Compound, System, Method, Isotropic ¹⁴N hyperfine coupling a [MHz], Axial ¹⁴N hyperfine coupling b (A∥ = a + 2b) [MHz], Net spin on the atom (in its Voronoi cell) [electrons]
wurtzite AlN, "(B_Al + Mg_Al) complex, charge 0, spin 1/2, about Cs symmetry, nucleus: N with 1 B at 1.47 Å, 2 Al at 1.90 to 1.91 Å and 1 Mg at 2.12 Å, 3.26 Å from the atom with the most spin", DD-PBE0 on HSE06 geometries, 1.97, 1.39, 0.024